[DFT-PBEsol] La3Tl3S3Te2Se (Cm): directional harmonic mean hole mass ⟨1/m_h*⟩⁻¹ = 0.409 m₀, G_Hill = 17.42 GPa, VRH Young's modulus = 44.92 GPa, maximum phonon frequency at Γ (simulation cell) = 223.3 cm-1, energy of mixing ΔE_mix (reference states: LaTlSSe and LaTlSTe, both in space group R3m) = 2.525 meV/atom, ν_H = 0.289
[DFT (r2SCAN)] Co6Fe2La3Ru (C2/m): calculated density = 7.304 g/cc, average nearest-neighbor distance = 2.512 Å, unit-cell parameter a = 7.145 Å, lattice constant b = 12.36 Å, lattice parameter c = 5.588 Å, angle between the a and c axes of the conventional cell = 115.1 deg
[DFT (r2SCAN)] Ba2Al3NiGe4 (C222) (remark: doubtful: it relaxed to a cell whose proportions differ from the given one's by over 8%): formation energy = -0.45 eV atom⁻¹
[MACE-MPA-0 (machine-learned potential)] Nb2AlMo (P4/mmm): G_Hill = 64.09 GPa, VRH Young's modulus = 170.4 GPa, elastic tensor component C11 = 276.9 GPa, elastic tensor component C12 = 137.8 GPa, elastic tensor component C13 = 118.5 GPa, elastic tensor component C33 = 212.2 GPa